Calculated properties

Q: What does DFT-PBEsol give for AlCd7 (Fm-3m, no. 225)?
A: The volume is 20.6 Å³ per atom.

Task: estimate the AM05 result for Cs2NaMnH6 (P-3m1).
Answer: largest atomic spin magnetic moment 1.590 μ_B